Computed values

With r²SCAN+rVV10, we obtain for an inhibitor layer of pyrrole (bound by pyrrole → C4H4N* + ½ H2) on bare (100) face of TiN (1.78 nm² periodic slab, molecular surface concentration 0.6 nm⁻²) an average N-Ti bond length to the surface of 2.21 angstrom, a mean charge of a molecule's largest adsorbed fragment from Bader analysis of -0.68 e and a change in the cell's dipole moment from the uninhibited surface (positive if its positive end points outward) of -0.34 e Å.